When Ca8BiSb5 (space group I-4) is calculated with HSEsol, the N(E) within ~0.4 eV of EF is 0.514 states/eV per atom. We ran BEEF-vdW on Hf2NiSi2 (space group P4/mbm) and found that its N(E) within ~0.4 eV of EF is 0.385 states/eV per atom. When a neutral Mg vacancy in MgPd5Zn2 (space group I4/mmm) (32-atom cell) is calculated with DFT-PBEsol, the N(E) within ~0.4 eV of EF is 0.530 states/eV per atom. When a neutral tin monovacancy in AgCu2SnSe4 (space group I-42m) (periodic cell with 32 atoms) is calculated with r2SCAN+rVV10, the N(E) within ~0.4 eV of EF is 0.620 states/eV per atom.